MgPtO3 [No. 63]
functional: HSE06 hybrid DFT
E_f: -1.37 eV atom⁻¹

Al4NAsSb2 [No. 160]
functional: HSE06 hybrid DFT
E_f: -0.18 eV atom⁻¹

Bi2Sc2AlN5 [No. 160]
functional: r2SCAN meta-GGA
E_f: -0.62 eV atom⁻¹

Sc6Co3NiZn2 [No. 107]
functional: r2SCAN meta-GGA
remark: doubtful
E_f: -0.40 eV atom⁻¹

SnPbCl2I2 [P-1]
functional: DFT-LDA
remark: doubtful: it includes the strain energy of another functional's geometry
E_f: -1.02 eV atom⁻¹

NbFeCoSi [No. 216]
functional: optB88-vdW
E_f: -0.34 eV atom⁻¹

AgAlGeSe4 [No. 82]
functional: WC
E_f: -0.43 eV atom⁻¹

CdMg3Te4 [No. 25]
functional: DFT-LDA
remark: doubtful: it includes the strain energy of another functional's geometry
E_f: -0.70 eV atom⁻¹

Cd2Zn2SeTe3 [No. 115]
functional: BEEF-vdW
E_f: -0.49 eV atom⁻¹

In2Si2TeS5 [Cm]
functional: r2SCAN+D3(BJ)
E_f: -0.71 eV atom⁻¹

KLaSi2O6 [Fm-3m]
functional: MACE-MPA-0 (machine-learned potential)
E_f: -2.73 eV atom⁻¹

NbSiP [No. 129]
functional: HSE06 hybrid DFT
E_f: -0.79 eV atom⁻¹

SrMgTe2 [R-3m]
functional: DFT-LDA
E_f: -1.35 eV atom⁻¹

Mg2CdZn2Te5 [I-4m2]
functional: r2SCAN meta-GGA
E_f: -0.75 eV atom⁻¹

Ti2S2SeTe [No. 156]
functional: vdW-DF3-opt2
E_f: -1.21 eV atom⁻¹

Sr8RuIr3 [Pm-3m]
functional: MACE-MPA-0 (machine-learned potential)
E_f: 0.03 eV atom⁻¹

Ta2SiGe [No. 10]
functional: PET-OMAD-S (machine-learned potential)
E_f: -0.21 eV atom⁻¹

ZrTa2NbSi2 [No. 8]
functional: HSE06 hybrid DFT
remark: doubtful: it includes the strain energy of another functional's geometry
E_f: -0.70 eV atom⁻¹

Na2LaO6I [No. 148]
functional: DFT-LDA
remark: doubtful: it includes the strain energy of another functional's geometry
E_f: -1.67 eV atom⁻¹

PdPt5Cu2 [No. 139]
functional: PET-OMat-S (machine-learned potential)
E_f: -0.09 eV atom⁻¹

LaTeO [I4/mmm]
functional: r2SCAN meta-GGA
E_f: -2.72 eV atom⁻¹

ZnPb4SSe4 [No. 44]
functional: PET-MAD-S 1.6 (machine-learned potential)
E_f: -0.61 eV atom⁻¹

Co3RhO8 [No. 166]
functional: r2SCAN+D3(BJ)
remark: doubtful
E_f: -0.91 eV atom⁻¹

NaAlSe2 [No. 140]
functional: r2SCAN meta-GGA
E_f: -1.21 eV atom⁻¹